* Pt₄S₇Se₃Ta (#156), +6.75% shear strain between [1-100] and [0001]: DFT-LDA density of states within about 0.4 eV of the Fermi level 0.230 states/eV per atom
* NbPdSi (#62), +1.2% biaxial strain in the (010) plane: optB88-vdW density of states within about 0.4 eV of the Fermi level 0.567 states/eV per atom
* C₂HfZr (#187): SOGGA density of states within about 0.4 eV of the Fermi level 0.173 states/eV per atom, energy relative to the P63/mmc order 5.580 meV/atom
* Ca3Ag2Zn2P4 (P-3m1): HSE06 hybrid DFT density of states within about 0.4 eV of the Fermi level 0.026 states/eV per atom
* Cu9In2Ge (P4/mmm), +2% biaxial strain in the (110) plane, other dimensions held: r2SCAN meta-GGA density of states within about 0.4 eV of the Fermi level 0.303 states/eV per atom, energy relative to the unstrained cell 9.549 meV/atom, mean in-plane stress, positive in tension 5.421 GPa
* HfInZr₆ (#38), +0.8% uniaxial strain along [001]: HSE12s density of states within about 0.4 eV of the Fermi level 1.003 states/eV per atom
* Co₆NiTa₂V₂ (#156), -3% biaxial strain in the (0001) plane: HSE06 hybrid DFT density of states within about 0.4 eV of the Fermi level 0.374 states/eV per atom
* Ag₂AuCu₅ (#74): r2SCAN meta-GGA density of states within about 0.4 eV of the Fermi level 0.258 states/eV per atom, energy relative to the Cmmm order -9.403 meV/atom
* ReS₈TiV₂ (#25): v2-sregTM density of states within about 0.4 eV of the Fermi level 0.244 states/eV per atom, spin polarisation near the Fermi level 37.03 %, largest spin moment on one atom 0.836 μB
* Co₉Hf₂Ta (#166): LAK density of states within about 0.4 eV of the Fermi level 1.276 states/eV per atom
* Al₃As₂B₃Sb₄ (#156): HSE06 hybrid DFT density of states within about 0.4 eV of the Fermi level 0.036 states/eV per atom, shear modulus (Hill average) 48.68 GPa, Young's modulus (Hill average) 120.8 GPa, elastic constant C11 139.3 GPa, elastic constant C12 41.04 GPa, elastic constant C13 37.41 GPa
* Co₂Ge₄Ni₂Ti₃Zr (#6): DFT (PBEsol) density of states within about 0.4 eV of the Fermi level 0.745 states/eV per atom